Simulation summary

crystal & symmetry & case & functional & remark & result \\
\hline
WMoS3Se & P3m1 & As substituting for Se, 1 in 4 & HSEsol & doubtful & total magnetic moment per cell 0.500 μ_B; largest on-site spin moment 0.081 μ_B \\
(010)-oriented ordered Al$_{0.75}$In$_{0.25}$P$_{0.5}$Sb$_{0.5}$ surface & Cm & 4.2 Å film & PBEsol & doubtful: it includes the strain energy of another functional's geometry & surface energy γ 0.60 J m⁻² \\
hexagonal MoTe$_{2}$ & - & $\mathrm{V_{Mo}}$ (q = 0) center, 24-atom cell, Te-rich & optB88-vdW & doubtful & ΔE$_{f}$ 2.28 eV \\
Nb2SC MAX phase & P63/mmc & (11-20) surface, 8.2 Å film & PBEsol & - & average DOS within approximately ±0.2 eV of the Fermi level 0.536 states/eV per atom \\
PdSn4 & Ccce & (110) surface, 8.4 Å film & PBEsol & - & average DOS within approximately ±0.2 eV of the Fermi level 0.450 states/eV per atom \\
RbPb2PBr2 & P-6m2 & Ge substituting for P, 1 in 4 & r2SCAN & - & length of lattice vector a 4.268 angstrom; length of lattice vector c 12.49 angstrom; mean dopant–neighbour distance over the 6 closest atoms 2.999 angstrom; volume change per atom 0.626 % \\
ordered InGa$_{0.5}$Al$_{0.5}$O$_{3}$ & R3 & $\mathrm{V_{In}}$ (q = 0) center (site 2 of 2), 40-atom cell & vdW-DF-cx & - & total magnetic moment per cell 3 μ_B; largest on-site spin moment 0.383 μ_B \\
Lu1 O7 Sc1 Si2 & C2 & $\mathrm{Lu_{i}}$ (q = 0) center, 33-atom cell & PBE & - & total magnetic moment per cell 1.001 μ_B; largest on-site spin moment 0.196 μ_B \\
In5 Mg1 & P$\bar{6}$2m & $\mathrm{Mg_{In}}$ (q = 0) center (next to 10 In and 2 Mg), 36-atom cell & r2SCAN & - & average DOS within approximately ±0.4 eV of the Fermi level 0.450 states/eV per atom \\
Hf1 S8 Sn1 Ti1 Zr1 & - & free-standing 2D crystal & vdW-DF-C09 & - & electron effective mass 0.38 m_e \\
(101)-oriented CuAl2-type FeSn$_{2}$ surface & - & 10.2 Å film & r2SCAN & not the ground state; doubtful & workfunction 4.19 eV \\
C1 Ge1 Si1 Sn1 & P3m1 & $\mathrm{Sn_{Si}}$ (q = 0) center, 36-atom cell & PBEsol & - & max. displacement of host atoms 0.203 angstrom \\